tetragonal HgCuAgSiS4 (space group I-4, tetragonal); r²SCAN; shear modulus 22 GPa; Young's modulus 61 GPa
YNiNbO5 (space group P-1); r2SCAN+U; lead of parallel spins over the best other order -49 meV per magnetic atom
tetragonal Co2Cu8Tl3S8 (space group I4/mmm, tetragonal), double counting: fixed, bands: r2scan, kelvin: 600; r2SCAN+DMFT at 600 K with a fixed double counting, paramagnetic; paramagnet's gap by DMFT 0.0 eV; paramagnet's largest lasting local moment along one axis by DMFT 0.71 μB; largest instantaneous local moment along one axis by DMFT 1.63 μB
orthorhombic TcBaSiO5 (space group Pnnm, orthorhombic); HSE; calculated least direct gap 2.98 eV
orthorhombic ordered Cs0.75Li0.25Ge (space group Pnma, orthorhombic); r²SCAN; volume 35.3 Å³ per atom
monoclinic MgB2O4 (space group C2/c, monoclinic); r²SCAN; volume 8.8 Å³ per atom
orthorhombic Cu2Li2O3 (space group Cmcm, orthorhombic); r²SCAN; density 4.60 g/cm³; energy above competing phases 163 meV/atom; cohesive energy 3.95 eV/atom; states at Fermi level 0.63 per eV per atom
monoclinic Ga2In3Cu3P2S6 (space group Cm, monoclinic); r2SCAN+rVV10; formation energy -0.59 eV per atom